First-principles data

(10$\bar{1}$1) grain boundary in ruthenium doped substitutionally with sulfur at the site of small local atomic volume | LDA (CP2K, unrelaxed, minimal basis) | specific GB resistivity γ: 0.4608 fΩ m²
Mo Σ3(112) grain boundary with a vacancy at the tight site | PET-MAD (a learned potential) | ΔE$_{seg}$ per defect: -2.64 eV | grain boundary expansion: 0.0373 Å
B for Si in plane 3 (site 1, with 4 Si as neighbours) at a contact of amorphous Ti0.50Si0.50 on Si, sample 25 | r2SCAN (our DFT code, unrelaxed) | segregation energy relative to the bulk: -0.629 eV | change in electron barrier height (ΔΦ$_{B}$,n): 0.642 eV
oxygen adsorbed on a single atomic layer of aluminum on silver (111) subjected to +3% strain | the mean of r2SCAN and BEEF-vdW | adsorption energy of oxygen at a coverage of 1/4 ML: -4.47 eV | ΔE$_{ads}$(O, 1/4 → 1/2 ML): -4.52 eV | differential adsorption energy of oxygen on going from 1/2 to 1 monolayer: -5.52 eV | work function change at 1/4 ML: -0.19 eV | ν$_{⊥}$(O) at 1/4 ML: 318 1/cm | energy to exchange the top two layers with adsorbed oxygen: 2.0 eV atom⁻¹
Ru (20$\bar{2}$1) GB with a vacancy at the compressed site | PET-MAD (a learned potential) | ΔE$_{seg}$ per defect: 0.258 eV | γ$_{GB}$: 2.50 J m-2 | grain boundary expansion: 0.455 Å
sample 23 of silicon contacted by amorphous Ti$_{0.50}$Si$_{0.50}$ with the Si atom at site 2 of plane 1 (adjacent to 3 Ti and 3 Si) replaced by Sn | r2SCAN | volume expansion caused by the dopant: 7.82 Å3 | residual energy (dopant removed): 0.00090 eV | absolute residual ΔV after dopant removal: 0.053 Å3
a Σ27(115) grain boundary in Cu with C in hole 1 and S for its roomy atom | r2SCAN (our DFT code, relaxing) | ΔE$_{seg}$ per defect: -0.415 eV | γ$_{GB}$: 0.00181 J m-2 | grain boundary expansion: 1.30 Å | specific GB resistivity γ: 0.6957 fΩ m²
Ge jump along Si³⁺–(NH)_O–Ge_Si (Ge replacing Si⁴⁺) at the SiO$_{2}$/Si(110) interface (model C, across, no. 3, θ(Si–O–Si) = 130°, strain ε = +1.0%) | HSE06 | formation energy E$_{f}$ relative to the atom in bulk crystalline Si: 4.16 eV | energy difference for the hop (final minus initial): -1.25 eV
C hop NH (O site) → Ge (Si⁴⁺ site) → NH (O site) at SiO$_{2}$/Si(001) (model A, around site 4, Si-O-Si = 126° and 162°, ε = -6.0%) | PET-MAD (a learned potential) | energy difference for the hop (final minus initial): 0.805 eV | migration energy: 2.52 eV
C migration along the O–Si⁴⁺–O path in a-SiO$_{2}$ containing an oxygen vacancy (around site 63, Si–O–Si angles 127° and 147°) | PET-MAD (a learned potential) | energy difference for the hop (final minus initial): -1.38 eV | migration energy: 1.38 eV
a Σ11(113) grain boundary in Ir with Cl in hole 1 and H in hole 2 | PET-MAD (a learned potential) | ΔE$_{seg}$ per defect: -1.22 eV | γ$_{GB}$: -2.71 J m-2 | grain boundary expansion: 2.12 Å
P for Si in plane 2 (site 4, with 1 Ni, 2 Ge and 2 Si as neighbours) at a contact of amorphous Ni0.50(Si,Ge)0.50 on Si0.5Ge0.5, sample 4 | r2SCAN (VASP, relaxed) | segregation energy relative to the bulk: -1.07 eV | change in electron barrier height (ΔΦ$_{B}$,n): -0.155 eV | volume expansion caused by the dopant: 0.0116 Å3
Σ17(334) grain boundary in Mo with B at interstitial site 1 | PET-MAD (a learned potential) | ΔE$_{seg}$ per defect: -2.24 eV | γ$_{GB}$: 0.562 J m-2 | grain boundary expansion: 0.375 Å
In substituting for Si in plane 2 (site 3, 4 Si neighbors) at the a-Ti$_{0.33}$Si$_{0.67}$/Si interface, sample 4 | r2SCAN (VASP, relaxed) | segregation energy relative to the bulk: -0.598 eV | change in electron barrier height (ΔΦ$_{B}$,n): 0.385 eV | volume expansion caused by the dopant: 8.63 Å3
B_Si at the a-Ti$_{0.50}$(Si,Ge)0.50/Si$_{0.5}$Ge$_{0.5}$ contact (sample 13, plane 2, site 1, neighbours: 1 Ge, 3 Si) | r2SCAN | volume expansion caused by the dopant: -11.4 Å3 | residual energy (dopant removed): 0.00046 eV | absolute residual ΔV after dopant removal: 0.13 Å3
molecular H$_{2}$(HO)Si-OSiF$_{3}$ | ωB97M-V (PySCF, def2-TZVPD) | D(Si–O): 6.214 eV | ΔE$_{rxn}$ with atomic F: -0.599 eV
pathway for AlCl insertion into the H$_{3}$Si-SiH$_{2}$OH bond | ωB97M-V (PySCF, def2-TZVPD, basis: jun-cc-pV(Q+d)Z) | energy of reaction: -44.92 kJ/mol | S–T splitting of the inserting fragment: 318.81 kJ/mol
As_Si at the a-Ti$_{0.62}$(Si,Ge)0.38/Si$_{0.5}$Ge$_{0.5}$ contact (sample 1, plane 4, site 1, neighbours: 2 Ge, 2 Si) | r2SCAN (our DFT code, unrelaxed) | segregation energy relative to the bulk: -0.426 eV | change in electron barrier height (ΔΦ$_{B}$,n): -0.795 eV
(11$\bar{2}$1) grain boundary in Ru with interstitial O at site 1 | LDA (SIESTA, on a learned potential's structure, single-ζ) | specific GB resistivity γ: 0.6825 fΩ m²
C-segregated Σ11(113) GB of Cu (6× cell, interstitial position 1) | PET-MAD (a learned potential) | ΔE$_{seg}$ per defect: -0.738 eV | grain boundary expansion: 0.180 Å
O2 on Os(0001), with oxygen at 3/4 ML | BEEF-vdW (VASP) | O$_{2}$ dissociation barrier: 0.78 eV | O$_{2}$ adsorption energy (dissociative): -2.07 eV | surface work function φ prior to O$_{2}$ adsorption: 6.37 eV
P diffusion step along O-Si⁴⁺-O in a-SiO$_{2}$ (model A, site 79, θ(Si-O-Si) = 137°, 138°) | PET-MAD (a learned potential) | formation energy E$_{f}$ relative to the atom in bulk crystalline Si: 3.37 eV | energy difference for the hop (final minus initial): 0.047 eV
atomic oxygen on the Re monolayer supported on Pt/Au(111) | r2SCAN (VASP, free layers: 2, layers: 4) | adsorption energy of oxygen at a coverage of 1/4 ML: -4.14 eV | ΔE$_{ads}$(O, 1/4 → 1/2 ML): -3.94 eV | differential adsorption energy of oxygen on going from 1/2 to 1 monolayer: -3.36 eV | ν$_{⊥}$(O) at 1/4 ML: 472 1/cm
B hopping along Si²⁺-N(for O)-C(for Si⁴⁺) at a Si(001)/SiO2 interface, model A (across 21: Si-O-Si 148°) | PET-MAD (a learned potential) | energy difference for the hop (final minus initial): -0.664 eV | migration energy: 1.80 eV
Se for Si in the film (site 4, with 4 Ti and 2 Ge as neighbours) at a contact of amorphous Ti0.50(Si,Ge)0.50 on Si0.5Ge0.5, sample 14 | r2SCAN | volume expansion caused by the dopant: 5.37 Å3 | residual energy (dopant removed): 0.00085 eV | absolute residual ΔV after dopant removal: 0.013 Å3
Σ5(210) Rh grain boundary with Si at interstitial sites 1 and 2 | r2SCAN (our DFT code, on a learned potential's structure, mesh ang: 32) | ΔE$_{seg}$ per defect: -0.649 eV | γ$_{GB}$: 0.207 J m-2
CF2 leaving F(H3SiO)2Si-CF3 | MP2 (PySCF) | reaction barrier: 1.370 eV | energy of products relative to reactants: 0.655 eV
oxygen on a monolayer of Os on Ag on Pt(111) at +5% strain | PET-MAD (a learned potential) | adsorption energy of oxygen at a coverage of 1/4 ML: -5.68 eV | ΔE$_{ads}$(O, 1/4 → 1/2 ML): -3.91 eV | differential adsorption energy of oxygen on going from 1/2 to 1 monolayer: -3.05 eV | ν$_{⊥}$(O) at 1/4 ML: 321 1/cm
Cu Σ11(332) grain boundary with P at interstitial site 1 | PET-MAD (a learned potential) | ΔE$_{seg}$ per defect: -0.307 eV | γ$_{GB}$: 0.605 J m-2 | grain boundary expansion: 0.592 Å
oxygen chemisorbed on a one-atom-thick technetium overlayer on the (111) face of gold | HSE06 (VASP) (remark: may be unconverged) | work function change at 1/4 ML: -0.64 eV
Te hopping along O-Si⁴⁺-O in amorphous SiO2, model A (around 1: Si-O-Si 119° and 138°) at +2.0% strain | HSE06 | formation energy E$_{f}$ relative to the atom in bulk crystalline Si: 1.48 eV | energy difference for the hop (final minus initial): -0.0654 eV | migration energy: 0.374 eV
Al for Si in plane 5 (site 3, with 4 Si as neighbours) at a contact of amorphous Ti0.50Si0.50 on Si, wide sample 3 | a tunnelling model on HSE06 + SOC | log10 of the specific contact resistivity in Ω·cm²: -8.77